HSE06 predicts that Ga-site Zn (Zn_{Ga}) (site 2 of 2) in Ga4 N6 Sc1 Y1 (Cm) (8.33% Zn substitution) has a calculated widest band gap in the vicinity of the Fermi level of 3.196 eV, a calculated HOMO-LUMO gap of 0.321 eV, a total spin moment ms of the cell of 1 μ_B and a largest on-site spin moment of 0.288 μ_B. r2SCAN gives As-site Ge (Ge_{As}) in xenotime-type LuAsO4 (sublattice concentration 1/8) a calculated widest band gap in the vicinity of the Fermi level of 4.549 eV and a calculated HOMO-LUMO gap of 0.029 eV. PBEsol gives Al2 La1 O6 Y1 (R32) a calculated widest band gap in the vicinity of the Fermi level of 4.487 eV and a calculated HOMO-LUMO gap of 4.487 eV. PBEsol predicts that Ga-site Zn (Zn_{Ga}) (site 1 of 3) in Ga6 In1 N8 Y1 (P-42m) (sublattice concentration 1/12) has a calculated widest band gap in the vicinity of the Fermi level of 1.029 eV and a calculated HOMO-LUMO gap of 0.000 eV.